Simulation summary

DFT (r2SCAN) gives a neutral Mg interstitial in MgSc2In (space group Pmmm) (32-atom cell) a largest shift of a host atom of 0.569 Å.

HSEsol predicts that Zr₂TiS₃Se₃ (space group #8) has a calculated band gap of 0.77 eV.

DFT (r2SCAN) predicts that the neutral v_N defect in NiC₂N₂S₂ (space group #12) (42-atom cell) has a net spin moment of the cell of 11 μB and a largest spin moment on one atom of 1.487 μB.

DFT (PBEsol) predicts that the N_O defect (5-fold site) in Li₃TaO₄ (space group #13) (1 in 16) has a lattice constant a of 5.111 Å, a lattice constant b of 6.027 Å, a lattice constant c of 5.116 Å, a mean distance from the doped site to its 5 nearest neighbours of 2.167 Å and a change in volume per atom of 0.473 %.

hybrid DFT (HSE06) predicts that the (001) Na₂Li₂IrO₄ surface (space group #12) (12.0 Å film) (remark: doubtful: a missing or small moment may come from starting with too little spin, or none) has a largest spin moment on one atom of 0.000 μB.

PET-OMat-S (machine-learned potential) predicts that FeCo₄Pd₂Pt₃ (space group #25) has an energy of formation of -0.06 eV per atom.

DFT (r2SCAN) gives Ti substituting for Sc in Sc2SnAs (space group R-3m) (1 in 14) a lattice constant a of 3.776 Å, a lattice constant c of 21.83 Å, a mean distance from the doped site to its 3 nearest neighbours of 2.517 Å and a change in volume per atom of -1.157 %.

DFT (r2SCAN) gives the N_O defect (site 2 of 2) in LuGe₂TaO₈ (space group #82) (1 in 16) a substitution energy of 4.65 eV.

PBEsol+DMFT predicts that NiGa2O4 (space group I41/amd) has a largest lasting moment of a d shell in the paramagnet of 1.939 μB and a largest instantaneous moment of a d shell of 1.958 μB.

DFT (PBEsol) predicts that Pb₃CdTe₄ (space group #65) has an energy of formation of -0.32 eV per atom.

DFT (r2SCAN) gives the (11-20) UBi₂O₆ surface (space group #164) (7.7 Å film) a surface energy of 0.52 J/m².

MS-PBEl predicts that the (101) Fe₃Pt₂Pd surface (space group #123) (10.4 Å film) has a work function of 4.41 eV.